Simulation summary

crystal & symmetry & system & functional & remark & result \\
\hline
Zn3GaAlN4 & Cc & neutral Ga vacancy, 36-atom cell & r2SCAN & - & net spin moment of the cell 3 μB; largest spin moment on one atom 0.620 μB \\
RhTeCl & - & neutral vacancy on the Rh sublattice in a sheet, 36-atom cell & r2SCAN+rVV10 & - & net spin moment of the cell 1 μB; largest spin moment on one atom 0.197 μB \\
BeTe & F-43m & Co substituting for Be, 1 in 16 & PBEsol+U & - & net spin moment of the cell 2.998 μB; largest spin moment on one atom 2.528 μB \\
dolomite-type BaB$_{2}$SnO$_{6}$ & - & substitutional Ga impurity at the Sn site, 1 in 4 & PBEsol & - & net spin moment of the cell 0.998 μB; largest spin moment on one atom 0.076 μB \\
CaCO3 & P-1 & neutral Ca vacancy, 30-atom cell & HLE17 & doubtful: the moment doesn't fit the electron count, so bands are partly filled on this k-mesh & net spin moment of the cell 1.611 μB; largest spin moment on one atom 0.345 μB \\
Rb2Mn3Se4 & Ibam & neutral Mn interstitial, 36-atom cell & r2SCAN+rVV10 & not the ground state & net spin moment of the cell 63 μB; largest spin moment on one atom 4.498 μB \\
Ag$_{4}$Cl$_{3}$Br & No. 121 & substitutional Te impurity at the Cl site (site 2 of 2), 1 in 12 & r2SCANh & doubtful & net spin moment of the cell 1 μB \\
HfSn3S6Se2 & P3m1 & neutral Sn interstitial, 36-atom cell & HSE06+D3(BJ) & doubtful & net spin moment of the cell 0.500 μB; largest spin moment on one atom 0.051 μB \\